Simulation summary

crystal; symmetry; functional; bulk modulus K [GPa]; experiment
In4Se5S; C2/m, No. 12; r2SCAN+rVV10; 49; -
Sc3CrC3; Cmcm, No. 63; r2SCAN; 150; -
RuAsSe; P2_1, No. 4; r2SCAN; 147; -
YRh3Si2; P6/mmm; r2SCAN; 191; -
NbFeNi; Imma, No. 74; r2SCAN; 190; -
Hf3CN2; P-3m1, No. 164; r2SCAN; 266; -
Fe2AsS3; Pm; r2SCAN; 140; -
Ca3InAl; Cmcm, No. 63; r2SCAN; 30; -
PON; Cc, No. 9; r2SCAN; 58; PON (cristobalite-type, I-42d): bulk modulus 59.8 GPa (single crystal, 298 K, fourth-order Birch-Murnaghan fit to 55 GPa, single-crystal X-ray diffraction)
C16H6CoN10; P2_1/c, No. 14; r2SCAN+rVV10; 17; -
BiAsO3; P2_1/m, No. 11; r2SCAN+rVV10; 35; -
Ca3MgPd4; P4/mmm, No. 123; r2SCAN; 67; -
MgRh4In3; I4/mmm; r2SCAN; 162; -
Ba3Pd8Pt; R-3m, No. 166; r2SCAN; 99; -
beta-CoSO4; -; r2SCAN+U; 84; -
MgBeSn2P4; I-4; r2SCAN; 70; -
LaYS3; P21/m; r2SCAN+rVV10; 74; -
(NH4)2C8O4F4; C2/m; r2SCAN+rVV10; 32; -
Ca7Tl3N2; Cmmm, No. 65; r2SCAN; 47; -
BaSrRhO4; I4mm; r2SCAN; 128; -
Ca2PtSn3; Cm, No. 8; r2SCAN; 61; -
Sc3ZnC4; Immm, No. 71; r2SCAN; 159; -
CuSc2SbO6; R3, No. 146; r2SCAN; 143; -
Ba2Sr4Bi3O2; I4/mmm, No. 139; r2SCAN+rVV10; 38; -